First-principles data

crystal & system & method & remark & result \\
\hline
α-cristobalite SiO2(101) with 4.9 single silanols per nm² & surface O atom (bonded to Si, and to Y of the adsorbate; level with the adsorbate-free surface's top heavy atom; one of 2 alike) beside the adsorbed product of the step Y-O-H* + HfCl4 → Y-O-HfCl3* + HCl (earlier: YCp3 binds at O-H and loses Cp as CpH, then H2O replaces the grafted group's Cp with OH, releasing CpH (twice)), coverage 0.61 per nm² & HSE06 ΔSCF on r2SCAN+rVV10 geometries & its lab check passed, but had no case like this; one OH had gained or lost an atom beforehand, which the equation doesn't show; the product may have lower forms & E$_B$(O 1s) (adsorbate-free surface E$_{vac}$ = 0, calibrated to one experimental line) 536.07 eV; O 1s binding energy shift relative to the substrate peak -1.88 eV \\
hydroxyl-covered (0001) face of alpha-Al$_2$O$_3$ bearing 15.3 bridged OH groups per square nanometre & surface O atom (bonded to 2 Al, and to Hf of the adsorbate; accepting an H bond from O; level with the adsorbate-free surface's top heavy atom) beside the adsorbed product of the step O-H* + Hf(NEt2)4 → O-Hf(NEt2)3* + HNEt2, adsorbate coverage of 0.73 per nm² & r2SCAN ΔSCF on r2SCAN+rVV10 geometries & its lab check passed, but had no case like this; the product may have lower forms & E$_B$(O 1s) (adsorbate-free surface E$_{vac}$ = 0, calibrated to one experimental line) 533.50 eV; O 1s binding energy shift relative to the substrate peak -0.74 eV; ΔBE_initial(O 1s) vs. substrate peak -0.53 eV; final-state relaxation term in BE(O 1s) − BE(substrate O 1s) -0.21 eV \\
clean monoclinic HfO$_2$(-111) slab & O atom (bonded to C, and to Hf of the surface; O-C 1.27 Å, O-surface Hf 2.19 Å) of intact adsorbed Mo(CO)6, adsorbate coverage of 0.76 per nm² & r2SCAN ΔSCF on r2SCAN+rVV10 geometries & its lab check passed, but had no case like this & E$_B$(O 1s) (adsorbate-free surface E$_{vac}$ = 0, calibrated to one experimental line) 536.41 eV; O 1s binding energy shift relative to the substrate peak 0.93 eV; ΔBE_initial(O 1s) vs. substrate peak 0.33 eV; final-state relaxation term in BE(O 1s) − BE(substrate O 1s) 0.60 eV \\